Simulation summary

formula  space group  system  theory  remark  result  measured
FrRbAg2Te2  C2/m  -  PET-MAD-S 1.6+D3(BJ) (machine-learned potential)  -  volume 35.9 Å3/atom  -
TlScF6  R-3  at 10 GPa  mBJ  -  computed direct gap E$_{g}$,dir 6.620 eV  -
HfZr3O  Pm-3m  -  DFT (PBEsol)  -  bulk modulus K 140 GPa  -
InGa2BAs4  Pm  -  HSE06 hybrid DFT  -  computed electronic band gap 0.40 eV  -
HfAuCuAl  F$\bar{4}$3m, No. 216  -  HISS  -  volume 16.4 Å3/atom  -
Pt3SiGe4  R3m  -  HSE06 hybrid DFT  -  density of states N(E) averaged over approximately E$_{F}$ ± 0.2 eV 0.298 states/eV per atom  -
YGa$_{4}$AlN$_{6}$  P3m1, No. 156  -  r2SCAN meta-GGA  -  computed electronic band gap 2.34 eV  -
Sr$_{2}$AgGa  Fm$\bar{3}$m, No. 225  -  HSE06 hybrid DFT  -  computed electronic band gap 0.00 eV  -
LiScPtSi  F$\bar{4}$3m, No. 216  +2% equibiaxial strain in (001), other strain components zero  r2SCAN meta-GGA  -  energy relative to the unstrained structure 9.529 meV per atom; mean in-plane stress σ$_{∥}$ (positive = tensile) 5.333 GPa  -
Fr2MnI2Cl4  I4/mmm  +0.5% biaxial strain in the (001) plane  r2SCAN+rVV10  -  magnetic moment 0.33 μ_B/atom  -
La$_{6}$Tl$_{3}$In  Pmm2, No. 25  -  DFT (PBEsol)  -  bulk modulus K 45 GPa  -
CsSnP  R3m, No. 160  -  PBEsol+D3  -  volume 31.5 Å3/atom  -
SrSbAsO$_{6}$  P312, No. 149  -  DFT (PBEsol)  -  computed direct gap E$_{g}$,dir 3.356 eV  -
NaAlS$_{2}$  C2/c, No. 15  -  r2SCAN meta-GGA  -  average electron effective mass 0.30 mₑ  -
Li2BiIO6  Fm-3m  -  DFT (PBEsol)  -  lowest optical phonon frequency at Γ (imaginary shown as negative) -216.2 cm^-1; orientationally averaged electronic relative permittivity ε$_{r}$,∞ 5.391; static refractive index n(0) averaged over directions 2.322; refractive index difference n$_{e}$ − n$_{o}$ 0.000  -
ZnSe (zinc(II) selenide)  R3m, No. 160  -1% (0001) biaxial strain  r2SCAN meta-GGA  -  computed direct gap E$_{g}$,dir 1.907 eV  unstrained ZnSe (sphalerite, F-43m): band gap = 2.58 eV (at Γ)
VCrPt4  Pmmm  -3% uniaxial strain along [010]  DFT (PBEsol)  -  lowest optical phonon frequency at Γ (imaginary shown as negative) 77.68 cm^-1  -
SrBa$_{2}$Br$_{5}$Cl  Cm, No. 8  -  AM05  doubtful  m$_{h}$* (harmonic average over directions) 0.957 mₑ  -
BaAg$_{2}$SnS$_{4}$  I222, No. 23  -  HSE06 hybrid DFT  -  ΔE$_{f}$ -0.90 eV atom⁻¹  -
Sc2MnNbO7  Cm  -  r2SCAN meta-GGA  doubtful  average electron effective mass 6.27 mₑ  -
Mg$_{2}$ScWS$_{6}$  R3, No. 146  -  PET-OMAD-S (machine-learned potential)  -  elastic stiffness c44 46.55 GPa; Γ-point frequency of the computational cell's topmost phonon branch 407.3 cm^-1; Poisson's ratio (Hill) 0.304; v$_{L}$ (polycrystal) 5.715 km s⁻¹; S-wave velocity of the polycrystalline material 3.031 km s⁻¹; elastic-constant Debye temperature T$_{D}$ 375.5 K  -
1T-tantalum(IV) selenide  -  -1.6% [11$\bar{2}$0] uniaxial strain  rVV10  without LO-TO splitting  highest Γ-point phonon frequency 253 cm^-1  -
CaMgSeS  Amm2, No. 38  -  MACE-MPA-0 (machine-learned potential)  -  volume 24.5 Å3/atom  -
NiRh$_{2}$  Immm, No. 71  constrained to the IrRh$_{2}$ lattice  r2SCAN meta-GGA  -  magnetic moment 0.91 μ_B/atom  -